Compound & Case & Method & Remark & Result \\
\hline
Si(100)-(2×1) slab fully Cl-capped at the dimers, one Cl per dimer atom & etch step (*Ge)2SiCl2 → the surface without it + SiCl2(g) (SiCl2 leaving; once the site has reacted with 1 Cl2; Ge in place of three of the site's Si neighbours), 1.18 nm² surface cell & RPBE//r²SCAN+rVV10 & not checked against measurements; includes the strain of a crowded layer & reaction energy (to the adsorbed products, before desorption) -0.43 eV \\
HCl* → Cl* + H* on Cl-precovered Ru(0001) (7.9 Cl atoms/nm²) & surface cell area 1.02 nm² & r²SCAN+rVV10//rev-vdW-DF2 & not checked against measurements & reaction energy (each species adsorbed separately) -0.27 eV \\
bare molybdenum(110) & reaction Ru(tmm)(CO)3 → Ru(tmm)(CO)2* + CO* (Ru(tmm)(CO)3 = tricarbonyl(trimethylenemethane)ruthenium) at a full inhibitor layer of acetic acid (bound by AcOH → C2H3O* + O* + ½ H2; 3.9 per nm²), 1.54 nm² supercell & rev-vdW-DF2//r²SCAN+rVV10 & not checked against measurements & reaction energy (from the separated reactants to the adsorbed products) -0.38 eV \\
elementary step CHCHCHCHCHCH* + * → CHCHCHCHCHC* + H* on Co(0001) & - & r²SCAN+rVV10//rev-vdW-DF2 & not checked against measurements; its magnetic state may differ from rev-vdW-DF2's & reaction energy (each species adsorbed separately) 0.09 eV \\
reaction dmap* → CH3N(CH3)CH2C(CH3)O* + H* on Al-terminated θ-CuAl2(001) & dmap: 1-dimethylamino-2-propoxide & RPBE//rev-vdW-DF2 & not checked against measurements & reaction energy (each species adsorbed separately) 0.44 eV \\
CCCCC* → CCC* + C2* on Si-terminated tetragonal WSi$_{2}$(112) & - & RPBE//rev-vdW-DF2 & not checked against measurements; the surface itself rearranges & reaction energy (each species adsorbed separately) 0.64 eV \\
elementary step cyclo[CH(CH$_{2}$CH$_{3}$)CH$_{2}$CH$_{2}$CH$_{2}$CH$_{2}$]* ⟶ cyclo[C(CH$_{2}$CH$_{3}$)CH$_{2}$CH$_{2}$CH$_{2}$CH$_{2}$]* + H* on the Ni-terminated (100) facet of δ-Ni$_{2}$Si in the cell setting b < a < c & - & optB88-vdW//rev-vdW-DF2 & not checked against measurements & reaction energy (each species adsorbed separately) 0.56 eV \\
hydrogenated amorphous silicon carbonitride (SiCN:H) with 39% H (modelled as Si36N22C28H54) & reaction Si-C + NH3 → Si-NH2 + H-C of one molecule with one Si-C bond, at one 1.89 Å bond picked for a low product, with the attacked Si bonded to 1 H, 1 N and 2 C, and the leaving C to 1 H and 3 Si at angles of 90°, 110° and 146° to the bond & rev-vdW-DF2 on r²SCAN+rVV10 geometries & the same calculation in r2SCAN+rVV10 missed its lab check on reaction energies; the glass is a bond-switching model & reaction energy (from the free gas and the empty glass, negative if favourable) -1.44 eV \\
Br atom transfer from adsorbed SiBr$_{2}$CH$_{3}$ to the Si-terminated NbSi$_{2}$(10$\bar{1}$2) surface, leaving SiBrCH$_{3}$* & - & optB88-vdW//rev-vdW-DF2 & not checked against measurements & reaction energy (each species adsorbed separately) -0.39 eV \\
organosilicate glass (SiCOH) with one methyl group to each Si (modelled as Si22C22O33H66) & reaction Si-O + H2O → Si-OH + H-O of one molecule with one Si-O bond, at one 1.62 Å bond picked as typical, with the attacked Si bonded to 3 O and 1 C, and the leaving O to 2 Si at an angle of 168° to the bond & rev-vdW-DF2 on r²SCAN+rVV10 geometries & the same calculation in r2SCAN+rVV10 missed its lab check on reaction energies; the glass is a bond-switching model & reaction energy (from the free gas and the empty glass, negative if favourable) -0.05 eV \\
bare NiAl(110) & reaction Hf(NMe2)4 → Hf(NMe2)3* + NMe2* (Hf(NMe2)4 = tetrakis(dimethylamido)hafnium), 0.92 nm² cell & r²SCAN+rVV10 & not checked against measurements & reaction energy (from the separated reactants to the adsorbed products) -1.85 eV \\
SiCl$_{2}$OCH(CH$_{2}$N(CH$_{3}$)$_{2}$)(CH$_{3}$)* → SiClOCH(CH$_{2}$N(CH$_{3}$)$_{2}$)(CH$_{3}$)* + Cl* on the Si-terminated NiSi$_{2}$(111) surface & - & RPBE//rev-vdW-DF2 & not checked against measurements & reaction energy (each species adsorbed separately) 0.26 eV \\
reaction Ir(C2H4)(Cp)* → Ir(Cp)* + C2H4* on Si-terminated IrSi(011) (axes b < a < c) & - & optB88-vdW//rev-vdW-DF2 & this method puts whole depositions too far uphill & reaction energy (each species adsorbed separately) -0.74 eV \\
amorphous MoO$_{3}$ with 4.1 × 10¹⁴ OH/cm² (model of Mo native oxide) & reaction O-H* + Hf(NMe2)4 → O-Hf(NMe2)3* + HNMe2 (Hf(NMe2)4 = tetrakis(dimethylamido)hafnium) at a full inhibitor layer of ethanol (bound by EtOH + OH* → C2H5O* + H2O; 3.4 per nm²), 1.46 nm² supercell & HSE06-D3(BJ)//r²SCAN+rVV10 & not checked against measurements; a structure isn't fully relaxed; its electronic state is in doubt; may be too low, as electrons probably enter the slab's coarsely sampled conduction band; one patch of a glass that a learned potential made & reaction energy (from the separated reactants to the adsorbed products) -2.46 eV \\
methylated a-SiO$_{2}$ (SiOCH model) with 2.8 Si-CH$_{3}$ and 1.4 OH per nm² & reaction O-H* + CoCp(CO)2 → O-Co(CO)2* + CpH (CoCp(CO)2 = dicarbonyl(cyclopentadienyl)cobalt), 1.45 nm² supercell & ωB97M-V//r²SCAN+rVV10 & not checked against measurements; a structure isn't fully relaxed; one patch of a glass that a learned potential made; the slab may have a lower form & reaction energy (from the separated reactants to the separated products) 1.47 eV; desorption energy of the gaseous product 0.82 eV \\
decomposition of adsorbed CH$_{3}$NH$_{2}$ to adsorbed CH$_{3}$ and adsorbed NH$_{2}$ on the Cu(111) surface & - & optB88-vdW//rev-vdW-DF2 & not checked against measurements & reaction energy (each species adsorbed separately) 0.74 eV \\
bond scission in CH$_{2}$* yielding CH* + H* on Si-terminated CoSi$_{2}$(111) after adsorption of an additional 16.1 Si atoms nm⁻² & surface cell area 1.12 nm² & r²SCAN+rVV10//rev-vdW-DF2 & not checked against measurements & reaction energy (each species adsorbed separately) 0.51 eV \\
the reaction SiCl2CH3* → SiClCH3* + Cl* on Si-terminated tetragonal MoSi2(112) & - & r²SCAN+rVV10//rev-vdW-DF2 & not checked against measurements & reaction energy (each species adsorbed separately) -0.33 eV \\
H:Si$_{0.5}$Ge$_{0.5}$(001)-2×1 & reaction H* + H* → H2(g) (recombinative desorption) at the two atoms of one dimer (Si-H and Si-H), 2.46 nm² surface cell & r²SCAN+rVV10 & not checked against measurements; one random arrangement of the alloy & reaction energy (to the separated products) 2.16 eV; reaction energy (to the adsorbed products, before desorption) 2.12 eV; desorption energy of the gaseous product 0.04 eV \\
the reaction Ta(CH3O)2(NH)* → Ta(CH3O)2N* + H* on N-terminated ε-TaN(10-11) & - & r²SCAN+rVV10//rev-vdW-DF2 & this method puts whole depositions too far uphill & reaction energy (each species adsorbed separately) -0.75 eV \\
the reaction SiBrI3* → SiBrI2* + I* on Si-terminated Mo3Si(110) & - & optB88-vdW//rev-vdW-DF2 & not checked against measurements & reaction energy (each species adsorbed separately) -0.56 eV \\
hydroxylated monoclinic HfO$_{2}$($\bar{1}$11) with 2.3×10¹⁴ cm⁻² terminal and 2.3×10¹⁴ cm⁻² bridging OH groups & reaction O-Hf(C5H5)(NMe2)2* + O → O-Hf(C5H5)(NMe2)(NMeCH2)* + OH (hydrogen abstraction by a radical; following O-H* + HfCp(NMe2)3 → O-Hf(C5H5)(NMe2)2* + HNMe2; the grafted Hf is bonded to two O of the surface), 1.31 nm² surface cell & ωB97M-V//r²SCAN+rVV10 & not checked against measurements & reaction energy (from the separated reactants to the separated products) -0.73 eV \\
NH$_{2}$/NH-terminated β-Si$_{3}$N$_{4}$(0001) (6.0 NH$_{2}$ nm⁻², 6.0 NH nm⁻²) & reaction N-H* + N-SiCl3* → (N)2SiCl2* + HCl (later ligand exchange; following N-H* + SiCl4 → N-SiCl3* + HCl; the grafted Si is bonded to one NH of the surface), 1.50 nm² surface cell & rev-vdW-DF2//r²SCAN+rVV10 & not checked against measurements & reaction energy (to the separated products) 1.22 eV; reaction energy (to the adsorbed products, before desorption) 0.36 eV; desorption energy of the gaseous product 0.86 eV \\
the reaction CHNC(CH3)NC* → CNC(CH3)NC* + H* on Rh(111) & - & RPBE//rev-vdW-DF2 & not checked against measurements & reaction energy (each species adsorbed separately) -0.45 eV \\
bare tungsten(110) & reaction HfCl4 → HfCl3* + Cl* at a full inhibitor layer of ethanol (bound by EtOH → C2H5O* + ½ H2; 6.7 per nm²), less one molecule per cell,, 1.48 nm² supercell & r²SCAN+rVV10 & not checked against measurements; the inhibitors move aside, over an unknown barrier; the reference layer relaxed to a lower form & reaction energy (from the separated reactants to the adsorbed products) -1.87 eV \\
reaction Ir(Me-amd)* → Ir(CH3NC(CH3)NCH2)* + H* on Ir(111) & Me-amd: N,N'-dimethylacetamidinate & rev-vdW-DF2 & this method puts whole depositions too far uphill & reaction energy (each species adsorbed separately) -0.21 eV \\
the reaction CH2C(CH)N* → CH2CCH* + N* on Ni/Si-terminated NiSi(010) (axes b < a < c) & - & rev-vdW-DF2 & not checked against measurements & reaction energy (each species adsorbed separately) -0.86 eV \\
bare TiN(100) surface & reaction [C2H5O]* + Mo(PhEt)2 → [C2H5O]Mo(PhEt)* + PhEt (Mo(PhEt)2 = bis(ethylbenzene)molybdenum) at a full inhibitor layer of ethanol (bound by EtOH → C2H5O* + ½ H2; 6.7 per nm²), 1.78 nm² supercell & optB88-vdW//r²SCAN+rVV10 & not checked against measurements; a spectator ligand has slipped on or left its metal; other bonds change too & reaction energy (from the separated reactants to the adsorbed products) 0.49 eV; reaction energy (from the separated reactants to the separated products) 1.15 eV \\
reaction of adsorbed Mo(NH$_{2}$)F$_{4}$ with adsorbed H to produce adsorbed Mo(NH$_{2}$)F$_{3}$ and HF on the Mo/N-terminated (001) surface of β-Mo$_{2}$N & - & optB88-vdW//rev-vdW-DF2 & this method puts whole depositions too far uphill & reaction energy (each species adsorbed separately) 1.15 eV \\
a-Al$_{2}$O$_{3}$ slab with 7.2 surface OH per nm² & reaction O-H* + SiH3Cl → O-SiH2Cl* + H2, 1.11 nm² supercell & r²SCAN+rVV10 & not checked against measurements; one patch of a glass that a learned potential made; other bonds change too; the slab has a lower form & reaction energy (from the separated reactants to the adsorbed products) -1.27 eV; reaction energy (from the separated reactants to the separated products) -1.18 eV; desorption energy of the gaseous product 0.09 eV \\
the reaction Al(CH3)2Cl2* → Al(CH3)2Cl* + Cl* on Al-terminated RuAl(100) & - & RPBE//rev-vdW-DF2 & this method puts whole depositions too far uphill & reaction energy (each species adsorbed separately) -0.40 eV \\
elementary step Al(N(CH$_{3}$)$_{2}$)I* → N(CH$_{3}$)$_{2}$* + AlI* on Al$_{3}$Ta(110) (Al termination) & - & optB88-vdW//rev-vdW-DF2 & this method puts whole depositions too far uphill; the surface itself rearranges & reaction energy (each species adsorbed separately) 0.60 eV \\